Computed values

At the LC-ωPBE-D3(BJ)/SMD//B3LYP-D4 level, the breaking of the Si-N bond by HF2⁻(aq) in SiN_x modeled as the cluster SiF3-NHSiH3 (3 added explicit waters, c(etchant) = 1 mol/L, along the associative path) (remark: this method missed its lab check; in ωB97M-V/SMD it lies below a neighboring minimum, so is no barrier from that side) shows a Gibbs energy of the second transition state relative to the separated reactants (H transfer, 25 °C) of -8.8 kJ/mol. At the ωB97M-V/C-PCM//B3LYP-D4 level, Ge–Ge bond rupture on H₂O attack in aqueous medium (germanium represented by the cluster Ge(GeH3)3–GeH3) (direct pathway with no adduct intermediate, in pure water, 3 extra water molecules treated explicitly) (remark: this method missed its lab check; in ωB97M-V/SMD it lies below a neighboring minimum, so is no barrier from that side) shows a Gibbs energy of the second transition state relative to the separated reactants (H transfer, 25 °C) of 189.7 kJ/mol and a Gibbs energy of the third transition state relative to the separated reactants (H transfer, 25 °C) of 177.4 kJ/mol.